gas-phase dissociative electron attachment e⁻ + VMe2 → VMe + CH3⁻; CCSD(T)//ωB97X-D3(BJ) (remark: not checked against measurements); thermochemical threshold energy at 0 K: 2.49 eV
amorphous indium gallium zinc oxide with an atomic ratio of In:Ga:Zn = 10:1:1, O atom (bonded to 2 In and 1 Ga; 2.83 Å from the defect) at an O vacancy holding two H (charge 0; as two H on metals; the missing O was bonded to 3 In; nearest metals In at 1.7 Å, In at 2.3 Å, In at 2.3 Å, In at 3.1 Å and In at 3.6 Å); r2SCAN (remark: such values missed their lab check; a learned potential made the glass); quadrupole coupling C_Q of ¹⁷O: 6.36 MHz; field-gradient asymmetry η: 0.18